{"formula": "Gd2SiO4Te", "sg": "Pbcm, no. 57", "xc": "DFT-r2SCAN", "stiffness coefficient c44 [GPa]": 54.4, "stiffness coefficient c55 [GPa]": 51.7, "stiffness coefficient c66 [GPa]": 61.3}
{"formula": "Fr2KTaTe4", "sg": "I-42m, no. 121", "xc": "r2SCAN+rVV10", "valence-band hole effective mass within the ab plane [mₑ]": 1.0, "hole effective mass along the c axis [mₑ]": 1.7}
{"formula": "LaHfF7", "sg": "P21, no. 4", "xc": "DFT-r2SCAN", "stiffness coefficient c44 [GPa]": 17.9, "stiffness coefficient c55 [GPa]": 17.7, "stiffness coefficient c66 [GPa]": 62.0, "stiffness coefficient c15 [GPa]": 4.8, "stiffness coefficient c25 [GPa]": 8.0, "stiffness coefficient c35 [GPa]": -6.9}
{"formula": "HfTaW", "sg": "Imma, no. 74", "xc": "DFT-r2SCAN", "PDOS(EF) of hafnium 5d orbitals per eV per atom of Hf": 1.48, "PDOS(EF) of tantalum 5d orbitals per eV per atom of Ta": 0.93, "PDOS(EF) of tungsten 5d orbitals per eV per atom of W": 0.54}